Formula  Case  Method  Remark  Result
amorphous ternary oxide containing gallium and zinc in a mole ratio of 5 to 1  Ga atom (neighbours O at 1.86, 1.95, 1.98 and 2.25 Å; H at 1.55 Å; nearest metal Ga at 3.02 Å; 1.55 Å from the defect) at an O vacancy holding one H (charge -1; as H on metal; the missing O was bonded to 3 Ga; nearest metals Ga at 1.9 Å, Ga at 2.0 Å, Ga at 2.5 Å, Ga at 2.9 Å and Zn at 3.0 Å)  LAK on r2SCAN geometries  such values missed their lab check; a learned potential made the glass; metals trap two of the electrons; includes a lasting rearrangement of the glass  quadrupole coupling C_Q of ⁷¹Ga -37.2 MHz; field-gradient asymmetry η 0.51
amorphous ternary oxide containing indium and gallium in a mole ratio of 1 to 5  Ga atom (bonded to 4 O; 3.56 Å from the defect) at an O vacancy (charge +2; the missing O was bonded to 1 In and 2 Ga; nearest metals Ga at 1.7 Å, Ga at 2.3 Å, In at 2.5 Å, Ga at 3.0 Å and Ga at 3.2 Å)  HSE06 on r2SCAN geometries  such values missed their lab check; a learned potential made the glass; the sign means little, as η is near 1  quadrupole coupling C_Q of ⁷¹Ga 7.3 MHz
amorphous phase of In-Ga-Zn-O with 1:4:1 cation stoichiometry  Ga atom (bonded to 4 O; to 5 O without the defect; 2.27 Å from the defect) at an O vacancy (charge 0; the missing O was bonded to 3 Ga; nearest metals Ga at 2.2 Å, Ga at 2.3 Å, Ga at 2.3 Å, Zn at 2.8 Å and Ga at 3.1 Å)  HSE06 on r2SCAN geometries  such values missed their lab check; a learned potential made the glass; includes a lasting rearrangement of the glass  quadrupole coupling C_Q of ⁷¹Ga 14.9 MHz
amorphous ternary oxide containing indium and gallium in a mole ratio of 1 to 2  Ga atom (bonded to 5 O; 3.21 Å from the defect) at interstitial H (charge -1; as H on metal; nearest metals In at 1.9 Å, In at 2.0 Å, Ga at 3.2 Å, Ga at 3.2 Å and In at 3.5 Å)  HSE06 on r2SCAN geometries  such values missed their lab check; a learned potential made the glass; usually not the lowest form at this charge; includes a lasting rearrangement of the glass  quadrupole coupling C_Q of ⁷¹Ga 9.4 MHz
amorphous ternary oxide containing indium and gallium in a mole ratio of 2 to 1  Ga atom (bonded to 4 O; 3.65 Å from the defect) at interstitial H (charge +1; as a hydroxyl; nearest metals In at 2.6 Å, Ga at 2.6 Å, In at 2.7 Å, In at 2.8 Å and In at 3.5 Å)  HSE06 on r2SCAN geometries  such values missed their lab check; a learned potential made the glass  quadrupole coupling C_Q of ⁷¹Ga -17.7 MHz
amorphous ternary oxide containing gallium and zinc in a mole ratio of 2 to 1  Ga atom (bonded to 4 O; 3.23 Å from the defect) at an O vacancy holding two H (charge 0; as two H on metals; the missing O was bonded to 2 Ga and 2 Zn; nearest metals Zn at 1.7 Å, Ga at 2.0 Å, Ga at 2.2 Å, Zn at 2.4 Å and Zn at 3.5 Å)  LAK on r2SCAN geometries  such values missed their lab check; a learned potential made the glass  quadrupole coupling C_Q of ⁷¹Ga 11.4 MHz
amorphous In-Ga-Zn oxide (In:Ga:Zn = 1:1:2)  Ga atom (bonded to 4 O; 3.75 Å from the defect) at an O vacancy holding one H (charge +1; as H on metal; the missing O was bonded to 2 Ga and 1 Zn; nearest metals Ga at 1.7 Å, Zn at 2.1 Å, Ga at 2.4 Å, Zn at 3.5 Å and Zn at 3.6 Å)  LAK on r2SCAN geometries  such values missed their lab check; a learned potential made the glass  quadrupole coupling C_Q of ⁷¹Ga -9.4 MHz
amorphous ternary oxide containing gallium and zinc in a mole ratio of 1 to 2  Ga atom (bonded to 5 O; 3.16 Å from the defect) at an O vacancy holding one H (charge -1; as H on metal; the missing O was bonded to 1 Ga and 2 Zn; nearest metals Zn at 1.5 Å, Ga at 1.6 Å, Zn at 1.9 Å, Ga at 3.2 Å and Zn at 3.2 Å)  r²SCAN  such values missed their lab check; a learned potential made the glass; metals trap two of the electrons, and in HSE06 such forms are almost never as stable as charge +1  quadrupole coupling C_Q of ⁷¹Ga -25.1 MHz; field-gradient asymmetry η 0.35
Ga2O3 in the amorphous phase  Ga atom (bonded to 4 O; to 5 O without the defect; 2.67 Å from the defect) at interstitial H (charge +1; as a hydroxyl; nearest metals Ga at 2.3 Å, Ga at 2.4 Å, Ga at 2.7 Å, Ga at 2.7 Å and Ga at 3.0 Å)  r²SCAN  such values missed their lab check; a learned potential made the glass  quadrupole coupling C_Q of ⁷¹Ga 22.9 MHz; field-gradient asymmetry η 0.39
amorphous InGaZnO4 with a low mass density of 5.24 g cm⁻³  Ga atom (with a share of the trapped electrons; neighbours O at 1.86, 1.88 and 1.89 Å; nearest metal Zn at 2.59 Å; 1.56 Å from the defect) at an O vacancy with one H 2.4 Å away (charge -1; as H on metal; the missing O was bonded to 1 Ga and 2 Zn; the metals nearest to the vacant site are Zn at 1.5 Å, Ga at 1.6 Å, Zn at 1.6 Å, Zn at 3.5 Å and Ga at 3.6 Å)  HSE06 on r2SCAN geometries  such values missed their lab check; a learned potential made the glass; metals trap two of the electrons, and in HSE06 such forms are almost never as stable as charge +1  quadrupole coupling C_Q of ⁷¹Ga -9.6 MHz; field-gradient asymmetry η 0.81
amorphous phase of In-Ga-Zn-O with 1:2:1 cation stoichiometry  Ga atom (bonded to 6 O; 3.96 Å from the defect) at an O vacancy holding one H (charge +1; as H on metal; the missing O was bonded to 2 Ga and 1 Zn; nearest metals Ga at 1.7 Å, Zn at 2.2 Å, Ga at 2.9 Å, Ga at 3.0 Å and Zn at 3.3 Å)  HSE06 on r2SCAN geometries  such values missed their lab check; a learned potential made the glass; includes a lasting rearrangement of the glass  quadrupole coupling C_Q of ⁷¹Ga 12.5 MHz
amorphous phase of In-Ga-Zn-O with 1:3:2 cation stoichiometry  Ga atom (bonded to 4 O; 3.42 Å from the defect) at an O vacancy holding two H (charge +2; as one H on metal and a hydroxyl; the missing O was bonded to 2 Ga and 2 Zn; nearest metals Zn at 1.5 Å, Ga at 1.9 Å, Zn at 2.2 Å, Ga at 2.3 Å and Ga at 3.3 Å)  HSE06 on r2SCAN geometries  such values missed their lab check; a learned potential made the glass  quadrupole coupling C_Q of ⁷¹Ga 15.0 MHz
amorphous phase of In-Ga-Zn-O with 3:1:1 cation stoichiometry  Ga atom (bonded to 4 O; 3.73 Å from the defect) at interstitial H (charge +1; as a hydroxyl; nearest metals Zn at 2.4 Å, In at 2.6 Å, In at 2.7 Å, In at 2.8 Å and In at 3.4 Å)  r²SCAN  such values missed their lab check; a learned potential made the glass  quadrupole coupling C_Q of ⁷¹Ga -17.0 MHz; field-gradient asymmetry η 0.18
amorphous ternary oxide containing indium and gallium in a mole ratio of 3 to 1  Ga atom (bonded to 4 O; 3.98 Å from the defect) at an O vacancy with one H 3.7 Å away (charge -1; as H on metal; the missing O was bonded to 2 In and 1 Ga; the metals nearest to the vacant site are In at 2.0 Å, In at 2.0 Å, In at 3.4 Å, In at 3.4 Å and In at 3.5 Å)  HSE06 on r2SCAN geometries  such values missed their lab check; a learned potential made the glass; metals trap two of the electrons, and in HSE06 such forms are almost never as stable as charge +1  quadrupole coupling C_Q of ⁷¹Ga 15.4 MHz
amorphous ternary oxide containing indium and gallium in a mole ratio of 1 to 1  Ga atom (bonded to 4 O and 1 H; to 4 O without the defect; 2.00 Å from the defect) at interstitial H (charge -1; as H on metal; nearest metals Ga at 1.7 Å, Ga at 2.0 Å, In at 3.1 Å, In at 3.1 Å and In at 3.3 Å)  HSE06 on r2SCAN geometries  such values missed their lab check; a learned potential made the glass; usually not the lowest form at this charge  quadrupole coupling C_Q of ⁷¹Ga 21.7 MHz
amorphous phase of In-Ga-Zn-O with 3:2:1 cation stoichiometry  Ga atom (bonded to 5 O; 3.98 Å from the defect) at interstitial H (charge -1; as H on metal; nearest metals In at 1.8 Å, In at 1.9 Å, Ga at 2.9 Å, Ga at 3.0 Å and Ga at 3.1 Å)  LAK on r2SCAN geometries  such values missed their lab check; a learned potential made the glass; usually not the lowest form at this charge; includes a lasting rearrangement of the glass  quadrupole coupling C_Q of ⁷¹Ga -16.6 MHz
amorphous ternary oxide containing gallium and zinc in a mole ratio of 1 to 1  Ga atom (bonded to 4 O; 3.73 Å from the defect) at an O vacancy holding two H (charge +2; as one H on metal and a hydroxyl; the missing O was bonded to 2 Ga and 1 Zn; nearest metals Ga at 1.8 Å, Zn at 2.2 Å, Ga at 2.9 Å, Zn at 3.1 Å and Ga at 3.2 Å)  LAK on r2SCAN geometries  such values missed their lab check; a learned potential made the glass  quadrupole coupling C_Q of ⁷¹Ga -5.6 MHz
amorphous phase of In-Ga-Zn-O with 2:3:1 cation stoichiometry  Ga atom (bonded to 4 O at 1.81 to 1.92 Å) (the higher in coupling of 2 such), no defects, quench #8  LAK on r2SCAN geometries  such values missed their lab check; a learned potential made the glass  quadrupole coupling C_Q of ⁷¹Ga 33.6 MHz
amorphous phase of In-Ga-Zn-O with 2:1:3 cation stoichiometry  Ga atom (bonded to 4 O at 1.81 to 1.88 Å), no defects, quench #7  r2SCAN with semicore states  such values missed their lab check; a learned potential made the glass  quadrupole coupling C_Q of ⁷¹Ga -16.4 MHz